Computed values

## W2Mo2S5Se3 (P3m1)
PBE+D3(BJ) results
a: 3.198 Å
c lattice constant: 24.68 Å